We ran PBE0-D3(BJ) on the gas-phase reaction Pt(MeCp)(CH3)3 → Pt(MeCp)(CH3)2 + CH3 (remark: not checked against measurements) and found that its enthalpy of reaction at 298 K is 212.5 kJ mol⁻¹ and its entropy change on reaction at a temperature of 298 K and a pressure of 1 bar is 172 J/(mol K).